DFT results

Crystal  Symmetry  Theory  Result
CaHfPd2  P4/mmm, No. 123  DFT-r2SCAN  field gradient Vzz (Ca) -2.98 ×10²¹ V/m²; field gradient's asymmetry (Ca) 0.00; quadrupole coupling size (Ca) 2.94 MHz; highest NQR line (Ca) 0.629 MHz; field gradient Vzz (Hf) 10.9 ×10²¹ V/m²; field gradient's asymmetry (Hf) 0.00
SrBiMnSbO6  Pc, No. 7  r2SCAN+U  field gradient Vzz (Sr) -3.99 ×10²¹ V/m²; field gradient's asymmetry (Sr) 0.92; quadrupole coupling size (Sr) 29.4 MHz; highest NQR line (Sr) 4.55 MHz; field gradient Vzz (Bi) -14.4 ×10²¹ V/m²; field gradient's asymmetry (Bi) 0.73
ErTl3  Pm-3m, No. 221  DFT-r2SCAN  field gradient Vzz (Er) 0.00 ×10²¹ V/m²; field gradient Vzz (Tl) 28.9 ×10²¹ V/m²; field gradient's asymmetry (Tl) 0.00
Gd2Nb3Ge4  Pnma  DFT-r2SCAN  field gradient Vzz (Gd) -4.76 ×10²¹ V/m²; field gradient's asymmetry (Gd) 0.77; quadrupole coupling size (Gd) 146 MHz; highest NQR line (Gd) 79.9 MHz
RbAsIF3  P-1  DFT-r2SCAN  field gradient Vzz (Rb) -1.54 ×10²¹ V/m²; field gradient's asymmetry (Rb) 0.77; quadrupole coupling size (Rb) 4.97 MHz; highest NQR line (Rb) 2.72 MHz; field gradient Vzz (As) -23.0 ×10²¹ V/m²; field gradient's asymmetry (As) 0.11
BaRhSn  P213, No. 198  DFT-r2SCAN  field gradient Vzz (Ba) -0.66 ×10²¹ V/m²; field gradient's asymmetry (Ba) 0.00; quadrupole coupling size (Ba) 3.74 MHz; highest NQR line (Ba) 1.87 MHz; field gradient Vzz (Rh) 4.64 ×10²¹ V/m²; field gradient's asymmetry (Rh) 0.00
Ba2Ag2ZnO2Se2  I4/mmm, No. 139  DFT-r2SCAN  field gradient Vzz (Ag) -1.68 ×10²¹ V/m²; field gradient's asymmetry (Ag) 0.00; field gradient Vzz (Ba) 0.34 ×10²¹ V/m²; field gradient's asymmetry (Ba) 0.00; quadrupole coupling size (Ba) 1.94 MHz; highest NQR line (Ba) 0.971 MHz
Zr3AuC2  P63/mmc, No. 194  DFT-r2SCAN  field gradient Vzz (C) 0.29 ×10²¹ V/m²; field gradient's asymmetry (C) 0.00
TlPbDyBr6  P-31c, No. 163  r2SCAN+rVV10  field gradient Vzz (Tl) 1.83 ×10²¹ V/m²; field gradient's asymmetry (Tl) 0.00; field gradient Vzz (Pb) 3.11 ×10²¹ V/m²; field gradient's asymmetry (Pb) 0.00; field gradient Vzz (Br) -11.4 ×10²¹ V/m²; field gradient's asymmetry (Br) 0.26
Mg3N2  R-3c, No. 167  DFT-r2SCAN  field gradient Vzz (Mg) 2.98 ×10²¹ V/m²; field gradient's asymmetry (Mg) 0.46; quadrupole coupling size (Mg) 14.3 MHz; highest NQR line (Mg) 4.14 MHz; field gradient Vzz (N) 0.45 ×10²¹ V/m²; field gradient's asymmetry (N) 0.00
Sc5Rh2Pt  I4/mcm, No. 140  DFT-r2SCAN  field gradient Vzz (Rh) -8.56 ×10²¹ V/m²; field gradient's asymmetry (Rh) 0.16
TaPdTe5  Cmcm, No. 63  r2SCAN+rVV10  field gradient Vzz (Pd) -2.00 ×10²¹ V/m²; field gradient's asymmetry (Pd) 0.39; quadrupole coupling size (Pd) 31.9 MHz; highest NQR line (Pd) 9.30 MHz; field gradient Vzz (Ta) -7.86 ×10²¹ V/m²; field gradient's asymmetry (Ta) 0.48